compound & space group & theory & remark & result \\
\hline
Ho$_3$Fe$_6$Cu$_2$Sn$_4$ & No. 186 & PBEsol & 4f moments left out & net magnetic moment 0.00 μB per atom \\
WTe9O30 & R-3 & r²SCAN & - & shear modulus 115 GPa; Young's modulus 254 GPa \\
Ba6Bi3O2 & I4/mmm & r²SCAN & - & contrast of the reflectance between polarisations at 633 nm 4 points; redness a* less yellowness b* 3.0 \\
YTa3O6 & P6322 & r²SCAN & - & shear modulus 115 GPa; Young's modulus 285 GPa \\